DFT results

HSE06 ΔSCF on r2SCAN+rVV10 geometries gives a Si atom (in Cl3Si; bonded to 3 Cl, and to Si of the surface) of the adsorbed product of the step SiCl3* → SiCl2* + Cl* (earlier: Si2Cl6 dissociates at its bond to SiCl3; SiCl3 = trichlorosilyl) on bare β-Si3N4(0001) (coverage 0.67 per nm²) (remark: its lab check passed, but had no case like this; the surface is metastable, as it has a lower form; the product may have lower forms) a core-level Si 2p3/2 binding energy (from the vacuum level of the adsorbate-free surface, calibrated to one measured line) of 107.68 eV and a core-level Si 2p3/2 binding-energy shift (relative to the substrate's own line) of 0.87 eV. r2SCAN ΔSCF on r2SCAN+rVV10 geometries predicts that a surface Si atom (bonded to 2 Cl, and to 2 F of the adsorbate; 2.4 Å above the adsorbate-free surface's top heavy atom) beside reacted ClF3 (split into Cl (on Si), 2 × F (on Si) and Cl2FSi (with Cl2Si from the slab, with no bond to the surface)) on Si(111) slab with every first-layer Si singly terminated by Cl (adsorbed at a surface density of 0.87 × 10¹⁴ per cm²) (remark: other products may be lower) has a core-level Si 2p3/2 binding energy (from the vacuum level of the adsorbate-free surface, calibrated to one measured line) of 109.83 eV, a core-level Si 2p3/2 binding-energy shift (relative to the substrate's own line) of 4.76 eV, an initial-state part of the Si 2p3/2 shift (relative to the substrate's own line) of 2.23 eV and a final-state (screening) part of the Si 2p3/2 shift (relative to the substrate's own line) of 2.53 eV.